Simulation summary

rutile SnO$_{2}$ (P4$_{2}$/mnm), point defect Pt$_{Sn}$, with the pure elements as reservoirs | r2SCAN with HSE06 band edges (remark: not checked against measurements) | formation energy with Fermi level in mid gap: 3.89 eV | most stable charge with Fermi level in mid gap: 0.00 e
elementary step RuF₅* → RuF₄* + F* on RuSi(110) (CsCl structure, Ru/Si termination) precovered with 6.2 Cl nm⁻², slab area 0.97 × 10⁻¹⁴ cm² per cell | r2SCAN+rVV10//rev-vdW-DF2 (remark: the same calculation in rev-vdW-DF2 missed its lab check on clean surfaces' barriers; the surface itself rearranges; an adsorbed state may be short-lived; the saddle has no imaginary mode on a rigid slab; the search may have missed a lower arrangement of the layer) | activation barrier from the adsorbed reactant: 0.03 eV
surface reaction SiH$_{3}$Cl(a) → SiH$_{2}$Cl(a) + H(a) on the Si termination of TaSi$_{2}$(10$\bar{1}$2) in the presence of 11.8 preadsorbed Si atoms per nm², 1.53 nm² cell | harmonic transition-state theory on RPBE//rev-vdW-DF2 (remark: the reactant is unbound in this method, so this means little) | log10 of the forward rate constant in s⁻¹ (200 °C): 6.7 | log10 of the forward rate constant in s⁻¹ (300 °C): 7.6 | log10 of the forward rate constant in s⁻¹ (400 °C): 8.3
gas-phase CH$_{3}$OH activation by Pt(CH$_{3}$)$_{2}$(CO) through oxidative addition to yield PtH(CH$_{3}$O)(CH$_{3}$)$_{2}$(CO) | ωB97M-V//ωB97X-D3(BJ) | Eckart tunneling factor at the highest transition state (100 °C): 1.6 | Eckart tunneling factor at the highest transition state (200 °C): 1.3 | Eckart tunneling factor at the highest transition state (300 °C): 1.2 | Eckart tunneling factor at the highest transition state (400 °C): 1.1
Ge_Cu in a-Cu$_{50}$Zr$_{50}$, mean over sites | r2SCAN meta-GGA (remark: not checked against measurements; a learned potential made the glass; only 2 sites gave a value; sites were chosen for an easy hop of the host's atom) | binding energy to a neighbouring Cu vacancy (positive if they attract): 0.06 eV
vacancy on an N site with O incorporated, near the interface of SiO$_{2}$ on Si$_{3}$N$_{4}$, 0.7 Å into the amorphous Si3N4 from interface 1 | HSE06 hybrid DFT (remark: one site in one model) | net spin moment (charge state 0): 1 μB | length of the O atom's shortest bond, to Si (charge state 0): 1.626 Å | intrinsic atomic orbital (IAO) charge of the O atom (charge state 0): -0.91 e | largest Hirshfeld spin of one atom, on Si (charge state 0): 0.67 μB
indium zinc oxide (amorphous, 1 In per 3 Zn), Zn atom (bonded to 4 O; 2.90 Å from the defect) at an O vacancy with one H 3.5 Å away (charge -1; as H on metal; the missing O was bonded to 1 In and 3 Zn; the metals nearest to the vacant site are Zn at 1.5 Å, Zn at 2.0 Å, Zn at 2.1 Å, In at 2.1 Å and In at 3.5 Å) | HSE06 on r2SCAN geometries (remark: such values missed their lab check; a learned potential made the glass; it may ionize in a larger cell; metals trap two of the electrons, and in HSE06 such forms are almost never as stable as charge +1) | quadrupole coupling C_Q of ⁶⁷Zn: 17.6 MHz
ZrC (Fm$\bar{3}$m), point defect W$_{Zr}$, rich limits set by the pure elements or spontaneous vacancies, ignoring other compounds | r2SCAN meta-GGA (remark: not checked against measurements) | solution energy (Zr-rich, W from bulk W): 0.91 eV | solution energy (C-rich, W from bulk W): -0.23 eV